DFT results

Formula	Symmetry	Case	Functional	Remark	Result
clean GaN(11-20)	-	reaction B(C2H5)3(g) → B(C2H5)2* + C2H5* (dissociative adsorption; B(C2H5)2 goes to the N atom and C2H5 to the Ga atom) at two bonded surface atoms (bare Ga and bare N), 1.14 nm² cell	r2SCAN+rVV10	charges from the smooth valence density	summed Bader charge of the atoms from the gas phase at the TS 0.21 e; Bader net charge of the atoms supplied by the gas, with the products adsorbed 0.39 e
Al(C₂H₅)₃ on Al/Ir-terminated IrAl(110) with 2.9 preadsorbed CH₂CHCH₂ per nm²	-	1.02 nm² of surface per periodic cell	rev-vdW-DF2	this method missed its lab check on clean surfaces; an adsorbed state may be short-lived; it may split as it lands	adsorption energy (negative values indicate binding) -1.00 eV
bare Al(111) slab	-	surface Al atom (bonded to 8 Al, and to C of the adsorbate; 0.2 Å above the adsorbate-free surface's top heavy atom) beside intact adsorbed HCOOH, 0.91 nm⁻² coverage	PBEsol ΔSCF on r2SCAN+rVV10 geometries	its lab check passed, but had no case like this	Al 2p3/2 core-level binding energy (CLBE, Fermi-level reference, aligned to one measured peak) 72.63 eV; Al 2p3/2 binding energy shift relative to the substrate peak -0.01 eV
HfZrO₄ (hafnium zirconate)	Pc, No. 7	Ta_Hf defect, spin state with total moment 0 μB for defect charge +1 and 1 μB for defect charge 0	DD-r2SCAN + one-dimensional multiphonon theory with HSE06 coupling	the carrier changes its orbital on the way; from an extrapolated curve; near or past the s-wave limit, so it only shows fast capture; such values missed their lab check badly, and real capture can be far faster	direct nonradiative multiphonon electron capture cross section at T = 300 K, initial charge state +1 8.9e-14 cm²
Ge diffusing along the (101̄2)[12̄10] STGB of hcp Ru	-	-	RPBE	the same calculation in r2SCAN missed its lab check	energy of substitutional Ge relative to the lowest-energy Ge configuration there 0.00 eV; energy of substitutional Ge paired with an Ru-site vacancy, relative to the lowest-energy Ge state there 1.09 eV; energy difference between the Ge interstitial or interstitialcy and the most stable state of Ge there 3.14 eV
baddeleyite (zirconium(IV) oxide)	-	Ti_Zr–N_O, charge +2, spin 1/2, on the O site with 3 Zr at a mean 2.09 Å, about C1 symmetry, nucleus: Zr with 6 O at 2.05 to 2.27 Å and 1 N at 2.37 Å, 2.37 Å from the atom with the most spin	r2SCAN on HSE06 geometries	hardly checked against measurements for such a metal; the isotropic part lacks core polarization; in a test radical the isotropic part was over 25% off the all-electron value	⁹¹Zr dipolar hyperfine term T (A∥ = a_iso + 2T) 0.44 MHz
polar orthorhombic (Pca21) ZrO2 with Y on 12.5% of the cation sites and compensating vacancies on 3.12% of the O sites	-	clamped to the polar phase's (001) plane at +2% biaxial strain, in its own lowest orientation, one quasi-random Zr28Y4O62 cell	HSE06 on r2SCAN+rVV10 geometries	not checked against measurements; a more distorted form of the stress-free polar phase is lower	highest occupied level relative to that of the polar Pca2_1 film, aligned at the anions -0.02 eV; conduction band edge relative to that of the polar Pca21 film, with levels aligned at the anions 0.04 eV
monoclinic gallium sesquioxide	-	N_O–Ca_Ga, charge +3, spin 1/2, on the O site with 3 Ga at a mean 1.91 Å and the Ga site with 6 O at a mean 2.00 Å, about C1 symmetry, nucleus: Ga with 5 O at 1.84 to 2.15 Å, 2.72 Å from the atom with the most spin	PBEsol on HSE06 geometries	the isotropic part lacks core polarization	⁶⁹Ga isotropic hyperfine coupling 22.8 MHz; ⁶⁹Ga anisotropic hyperfine parameter b (A∥ = a + 2b) 2.30 MHz
aqueous conversion of [VO(H3SiO4)2(H2O)3]⁺ (distorted octahedral, singlet, ligand bound by 2 O, protonated at O ×6) to [VO(H3SiO4)2(H2O)2]⁺ (square pyramidal, singlet, ligand bound by 2 O, protonated at O ×6)	-	balanced by liquid water; ligand, in any protonation state: silicate	ωB97M-V/SMD//B3LYP-D4 with no outer waters	not checked against measurements	standard Gibbs energy difference (products − reactants) at 25 °C 15.8 kJ mol⁻¹
SnO₂ glass	-	reaction Sn-O + H2O → Sn-OH + H-O of one molecule with one Sn-O bond, for cleavage of one 1.93 Å bond selected for a low transition-state energy, where the attacked Sn has 5 O neighbors and the departing O has 2 Sn neighbors, with an Sn–O–Sn angle of 128°	r2SCAN+rVV10	this method missed its lab check on reaction energies; a learned potential made the glass; other bonds change too; the search is unsure in glasses with a metal; the attacked bond doesn't fully break	Δ_rG at 25 °C and gas partial pressures of 1 bar each -0.93 eV; Δ_rG at 400 °C and gas partial pressures of 1 bar each -0.26 eV; Δ_rG at 900 °C and gas partial pressures of 1 bar each 0.60 eV
HF/HCl attack on the Si–O bond of Si(NH₂)₃–OSiH₃ (SiON cluster model) in water	-	3 more waters included explicitly, 1 mol dm⁻³ etchant with its components already associated, proceeds associatively	ωB97M-V/C-PCM//B3LYP-D4	this method missed its lab check; probably overstates the barrier, as another protonated group would leave first	free energy of activation ΔG_act (25 °C, max. rise from reactants or any prior minimum, even off-path) 95.4 kJ mol⁻¹; per-bond log10 TST rate (rate in s⁻¹) for 1 M preassociated etchant at T = 25 °C -3.9
rutile titanium(IV) oxide	P4₂/mnm, No. 136	V_O defect, spin state with total moment 0 μB for defect charge +2 and 1 μB for defect charge +1	DD-r2SCAN	depends on the cell's size; the host also self-traps holes; such values missed their lab check	luminescence band width at 0 K for capture of a hole by the defect with charge +1 0.52 eV
gas-phase ion-pair formation e⁻ + MgCp(NHtBu) → MgCp⁻ + NHtBu⁺ (rearranged) + e⁻	-	-	ωB97M-V//ωB97X-D3(BJ)	not checked against measurements	thermochemical onset at 0 K 7.26 eV
cubic yttrium sesquioxide	Ia3̄, No. 206	V_O–Zr_Y, charge 0, spin 1/2, on the Y site with 6 O at a mean 2.28 Å, about C1 symmetry, nucleus: O with 1 Zr at 2.09 Å and 3 Y at 2.28 to 2.34 Å, 2.09 Å from the atom with the most spin	r2SCAN on HSE06 geometries	in a test radical the isotropic part was over 25% off the all-electron value	¹⁷O isotropic hyperfine coupling constant -5.60 MHz; anisotropic part b of the ¹⁷O hyperfine interaction (A∥ = a_iso + 2b) -3.92 MHz
LaAlO₃ glass	-	reaction La-O + H2 → La-H + H-O of one molecule with one La-O bond, one typical site with d(La–O) = 2.64 Å, CN(attacked La) = 7 O, CN(leaving O) = 2 Al + 1 La, angles at O = 92° and 113° to this bond	transition-state theory on r2SCAN+rVV10	not checked against measurements; a learned potential made the glass; other bonds change too; the attacked bond doesn't fully break; no tunnelling or back reaction	log10 of the frequency factor in s⁻¹ at 25 °C, zero-point term included 12.7; log10 of the frequency factor in s⁻¹ at 400 °C, zero-point term included 12.6; log10 of the frequency factor in s⁻¹ at 900 °C, zero-point term included 12.5
β-Si3N4(0001) with 6.0 NH2 and 6.0 NH per nm²	-	band of the scissor of NH2 bonded to Hf and Si (3 modes per cell) at the reacting site before the step N-H* + N-HfCl3* → (N)2HfCl2* + HCl (earlier: HfCl4 binds at N-H and loses Cl as HCl), 1.5 nm² cell	PBEsol	not checked against measurements; rough, from few k-points	infrared intensity per cell, sum of the two in-plane polarizations 23 km/mol
baddeleyite-type hafnium(IV) oxide	-	Sn_Hf–C_O, on O bonded to 3 Hf at 2.08 Å on average, magnetization 0 μB per cell at charge +2 and 1 μB per cell at charge +1, not the lowest-energy form at charge +2	DD-r2SCAN	a lower electronic state was found; one charge is never the lowest (negative U); such barriers missed their lab check, and real ones can be far lower	classical electron-capture energy barrier from the crossing of the configuration-coordinate curves, initial charge +2 1.42 eV; Marcus barrier for conduction-band electron capture by the +2 charge state 1.25 eV
gaseous Pt(CH3O)3F3	-	-	PBE0-D3(BJ)//ωB97X-D3(BJ)	the singlet is spin-contaminated, so the true gap may be twice this; strong spin-orbit coupling is left out	ΔE(triplet → singlet) 7.6 kJ mol⁻¹
clean InSb (110)	-	reaction As2(g) → As2* (adsorption of a growth species), cell cross-section 1.80 nm² parallel to the surface	HSE06-D3(BJ)//r2SCAN+rVV10	not checked against measurements; includes a rearrangement of the surface	energy of the adsorbed system relative to the separated surface and adsorbate -1.75 eV
V₂AlC (vanadium aluminium carbide)	P6₃/mmc, No. 194	Cl bound to the V vacancy, Cl coordinated by 3 V, one Al displaced from its lattice site onto the V sublattice, vacancy formation energy included, Cl from HCl releasing H₂, elemental V reference	r2SCAN	not checked against measurements	solution energy E_sol excluding zero-point energy 4.43 eV; ZPE-corrected solution energy 4.44 eV
reaction SiH3CH3* → CH3* + SiH3* on Si-terminated IrSi(011) (axes b < a < c) precovered with 7.6 Si per nm²	-	1.57 nm² of surface per periodic cell	harmonic transition-state theory on r2SCAN+rVV10//rev-vdW-DF2	the same calculation in rev-vdW-DF2 missed its lab check on clean surfaces' barriers; the surface itself rearranges	log10(k_f/s⁻¹) at 200 °C -4.2; log10(k_f/s⁻¹) at 300 °C -1.6; log10(k_f/s⁻¹) at 400 °C 0.3; log10(k_rev/s⁻¹) at 300 °C, per site at unit coverages -10.7; common logarithm of the reaction probability per molecule striking the surface from the gas at 300 °C -13.2
Pb/F co-substituted rutile TiO₂ (1 Ti-site Pb and 2 O-site F per 16 f.u.)	-	most stable configuration found, cell and ions fully relaxed, C2 symmetry, ideal rutile axes (a ≤ b)	r2SCAN+rVV10	not checked against measurements; the rutile cell can't hold a distortion that may lower it; undoped rutile TiO2 comes out much too soft; includes local shifts around the defects	average polar shift of Ti in the a direction 0.004 Å; average polar shift of Ti in the b direction 0.004 Å; average c-axis polar displacement of titanium atoms 0.000 Å
product complex of the gas-phase protolysis Co(EtCp)2 + CH3OH → Co(CH3O)(EtCp) + EtCpH	-	doublet; EtCpH: 1-ethylcyclopentadiene	r2SCAN-D4//ωB97X-D3(BJ)	not checked against measurements	H(298 K) − ΣH(free reactants, 298 K) 27.9 kJ mol⁻¹
Zr(NEtMe)4 adsorbed on bare TiN(111), ending in Ti	-	coverage 0.68 per nm², intact	r2SCAN+rVV10	the slab's magnetism is unchecked; the slab's magnetism is probably much exaggerated; at best metastable, as a reacted form is lower in r2SCAN+rVV10	length of the shortest adsorbate-to-surface C-Ti bond 2.67 Å; length of the shortest adsorbate-to-surface N-Ti bond 2.24 Å; length of the shortest adsorbate-to-surface H-Ti bond 2.18 Å; largest Δd(Zr-N) on adsorption 0.165 Å; largest Δd(C-H) on adsorption 0.025 Å; largest Δd(C-N) on adsorption 0.020 Å